ScNiAs (F-43m, cubic) | EV93 | direction-averaged hole mass m_h (harmonic mean) 0.296 m₀
Cd6ZnS2Se5 (R3m, rhombohedral) | DFT-LDA | direction-averaged hole mass m_h (harmonic mean) 0.157 m₀
Al8NP7 (P-4m2) | DFT (r2SCAN) | direction-averaged hole mass m_h (harmonic mean) 0.499 m₀
ZnTiF6 (C2/m) | DFT (r2SCAN) (remark: doubtful) | direction-averaged hole mass m_h (harmonic mean) 1.360 m₀
SrAl2As2 (P63/mmc) | TASK | direction-averaged hole mass m_h (harmonic mean) 0.238 m₀
SrAg2Se2 (P-3m1, trigonal) | AK13 | direction-averaged hole mass m_h (harmonic mean) 0.511 m₀
ordered Cd0.5Mg0.5Se0.25Te0.75 (R3m, rhombohedral) | DFT (PBEsol) | direction-averaged hole mass m_h (harmonic mean) 0.281 m₀ | Voigt–Reuss–Hill shear modulus 12.85 GPa | VRH-averaged elastic modulus E 34.87 GPa | elastic constant C11 61.63 GPa | elastic constant C12 31.48 GPa
potassium dichloroiodate (KICl2) (R-3m, rhombohedral) | DFT (PBEsol) | direction-averaged hole mass m_h (harmonic mean) 1.284 m₀ | Voigt–Reuss–Hill shear modulus 3.50 GPa | VRH-averaged elastic modulus E 9.48 GPa | elastic constant C11 17.86 GPa | elastic constant C12 13.55 GPa
NaCd2AlSe3S (Cm, monoclinic) | DFT (r2SCAN) (remark: doubtful) | direction-averaged hole mass m_h (harmonic mean) 0.751 m₀
GeSnTeSe (Cm) | DFT-LDA (remark: doubtful: the gap is so narrow that the bands may be inverted) | direction-averaged hole mass m_h (harmonic mean) 0.195 m₀
Ti4Ni3PtGe4 (P-43m) | DFT-LDA | direction-averaged hole mass m_h (harmonic mean) 0.775 m₀ | ΔH_mix relative to TiPtGe (F-43m) and TiNiGe (F-43m) 19.15 meV atom⁻¹
CsLiZnTe2 (P3m1, trigonal) | DFT (r2SCAN) | direction-averaged hole mass m_h (harmonic mean) 0.495 m₀
Ba3Ti2O7 (I4/mmm) | DFT (r2SCAN) (remark: doubtful: two programs disagree under PBEsol) | direction-averaged hole mass m_h (harmonic mean) 5.256 m₀
Ga2AlPAs2 (Cm, monoclinic) | SOGGA11 | direction-averaged hole mass m_h (harmonic mean) 0.189 m₀
MnZnP2O7 (C2, monoclinic) | DFT (PBEsol) (remark: doubtful) | direction-averaged hole mass m_h (harmonic mean) 1.734 m₀
CsY2TlTe4 (P-6m2) | SCAN | direction-averaged hole mass m_h (harmonic mean) 0.707 m₀
CdZn2S3 (P3m1, trigonal), +1.6% equibiaxial strain in (11-20) | DFT-LDA | direction-averaged hole mass m_h (harmonic mean) 0.403 m₀ | strain energy E_s 4.302 meV atom⁻¹ | mean in-plane stress σ_∥ (positive = tensile) 2.131 GPa
ordered Rb0.5K0.5CaAs (P4mm, tetragonal) | DFT (PBEsol) | direction-averaged hole mass m_h (harmonic mean) 0.946 m₀ | Voigt–Reuss–Hill shear modulus 10.77 GPa | VRH-averaged elastic modulus E 27.99 GPa | elastic constant C11 47.71 GPa | elastic constant C12 4.40 GPa
ordered Cu2HgSi0.5Ge0.5S4 (Pm, monoclinic) | DFT (PBEsol) | direction-averaged hole mass m_h (harmonic mean) 0.282 m₀ | Voigt–Reuss–Hill shear modulus 29.86 GPa | VRH-averaged elastic modulus E 79.81 GPa | isotropic Poisson ratio (VRH) 0.336 | v_L (polycrystal) 4.689 km s⁻¹
ordered SrBr0.25Cl1.75 (P-43m, cubic) | DFT (r2SCAN) (remark: doubtful) | direction-averaged hole mass m_h (harmonic mean) 1.102 m₀
ordered Cs0.5K0.5Ga0.5In0.5Cl3 (R3, rhombohedral) | DFT (r2SCAN) | direction-averaged hole mass m_h (harmonic mean) 0.987 m₀
ordered AlP0.25As0.75 (P-4m2, tetragonal) | mTASK | direction-averaged hole mass m_h (harmonic mean) 0.333 m₀
Fr2SbIBr4 (I4mm) | r²SCAN+SOC | direction-averaged hole mass m_h (harmonic mean) 2.002 m₀
Fr2Ag3I2Br3 (C2/m, monoclinic) | DFT (PBEsol) (remark: doubtful) | direction-averaged hole mass m_h (harmonic mean) 1.846 m₀
Ba2Hf3S8 (C2/m, monoclinic) | DFT-LDA (remark: doubtful) | direction-averaged hole mass m_h (harmonic mean) 1.314 m₀
BiTeSe (C2/m, monoclinic) | DFT (r2SCAN) (remark: doubtful) | direction-averaged hole mass m_h (harmonic mean) 0.262 m₀
KSnP (R3m) | HLE17 | direction-averaged hole mass m_h (harmonic mean) 0.635 m₀
ordered GaTe0.5Se0.25S0.25 (R3m, rhombohedral) | r²SCAN+rVV10 | direction-averaged hole mass m_h (harmonic mean) 0.307 m₀
AgBiSF2 (Cmcm, orthorhombic) | DFT-LDA (remark: doubtful: it relaxed to a cell whose proportions differ from the given one's by over 8%) | direction-averaged hole mass m_h (harmonic mean) 1.451 m₀
K2NaI2Br (Immm, orthorhombic) | TASK (remark: doubtful) | direction-averaged hole mass m_h (harmonic mean) 2.296 m₀
ordered Mg0.25Cd0.75Se0.25S0.25Te0.5 (Pm, monoclinic) | r²SCAN+D4 | direction-averaged hole mass m_h (harmonic mean) 0.311 m₀ | ΔH_mix relative to MgCd3Se2Te2 (Amm2) and MgCd3S2Te2 (Amm2) 1.762 meV atom⁻¹
SnZr2S3Se3 (P3m1, trigonal) | GLLB-SC | direction-averaged hole mass m_h (harmonic mean) 0.414 m₀